Simulation summary

When Cu13Ge2 (P-1) is calculated with r2SCAN meta-GGA, the states at the Fermi level per eV per atom of its element (Cu 3d) is 0.088, the states at the Fermi level per eV per atom of its element (Ge 4s) is 0.085 and the states at the Fermi level per eV per atom of its element (Ge 4p) is 0.37.
When Ti₄TaRu (C2/m) is calculated with r2SCAN meta-GGA, the states at the Fermi level per eV per atom of its element (Ti 3d) is 1.10, the states at the Fermi level per eV per atom of its element (Ta 5d) is 0.75 and the states at the Fermi level per eV per atom of its element (Ru 4d) is 0.17.
When Ba₅Sr₂Nb₃O₁₅ (I4) is calculated with r2SCAN meta-GGA, the states at the Fermi level per eV per atom of its element (Ba 5d) is 0.033, the states at the Fermi level per eV per atom of its element (Sr 4d) is 0.040, the states at the Fermi level per eV per atom of its element (Nb 4d) is 0.010 and the states at the Fermi level per eV per atom of its element (O 2p) is 0.60.
When Ca₂Rh₃ZnGa₄ (P4̄m2) is calculated with r2SCAN meta-GGA, the states at the Fermi level per eV per atom of its element (Ca 3d) is 0.31, the states at the Fermi level per eV per atom of its element (Rh 4d) is 0.54, the states at the Fermi level per eV per atom of its element (Zn 3d) is 0.019, the states at the Fermi level per eV per atom of its element (Ga 4s) is 0.076 and the states at the Fermi level per eV per atom of its element (Ga 4p) is 0.45.